* Σ55 (756)[11-2] symmetric tilt grain boundary in bcc W: RPBE (remark: not checked against measurements) work of separation into two free surfaces 4.41 J/m^2
* Σ67 (337)[1-10] symmetric tilt grain boundary in rock-salt TiN: r2SCAN meta-GGA (remark: not checked against measurements) work of separation into two free surfaces 2.86 J/m^2
* Σ87 (11 -7 2)[11-2] symmetric tilt grain boundary in bcc Mo: RPBE (remark: not checked against measurements) work of separation into two free surfaces 3.80 J/m^2
* the CsCl-type RhAl(110) / 3.2 O atoms per nm² / CsCl-type RhAl(110) junction, listed from the bottom up, close-packed rows parallel: RPBE (remark: the same calculation in r2SCAN missed its lab check; an idealized interface; the parted faces rebuild) work of separation W_sep at the weakest plane 2.48 J/m^2
* Σ5 (430)/(100)[001] asymmetric tilt grain boundary in fluorite CoSi2: DFT (PBEsol) (remark: not checked against measurements; may include another fault beside the boundary; a lower structure may exist) work of separation into two free surfaces 3.38 J/m^2
* Σ11 (113) STGB with a [1-10] tilt axis in fcc Cu: DFT (PBEsol) (remark: not checked against measurements) work of separation into two free surfaces 3.52 J/m^2
* Σ59 (7-13)[11-2] symmetric tilt grain boundary in rock-salt HfN: r2SCAN meta-GGA (remark: not checked against measurements) work of separation into two free surfaces 2.46 J/m^2
* (50-54) twin interface in TaN (WC type): DFT (PBEsol) (remark: not checked against measurements; a lower structure may exist; the cut leaves faces that lie above the crystal's plain ones) work of separation into two free surfaces 4.47 J/m^2
* bcc W(110)–fcc Cu(111) heterointerface (interfacial N, Γ = 7 atoms/nm²), sequence from the lowest layer up, 14:18 near-coincidence of surface cells, strains within 1.3%, 6° rotation between one crystal's close-packed rows and the next's: DFT (PBEsol) (remark: the same calculation in r2SCAN missed its lab check; an idealized interface; a lower structure may exist) work of separation W_sep at the weakest plane 2.15 J/m^2
* the Σ9 (114)[1-10] symmetric tilt grain boundary in bcc Fe: r2SCAN meta-GGA (remark: not checked against measurements; r2SCAN probably overstates its magnetism) work of separation into two free surfaces 3.66 J/m^2
* Σ5 (210)[001] symmetric tilt grain boundary in fluorite NiSi2: r2SCAN meta-GGA (remark: not checked against measurements; a lower structure may exist; the cut leaves faces that lie above the crystal's plain ones) work of separation into two free surfaces 2.13 J/m^2
* Σ3 (112)[1-10] symmetric tilt grain boundary in CsCl-type NiAl: RPBE (remark: not checked against measurements) work of separation into two free surfaces 3.16 J/m^2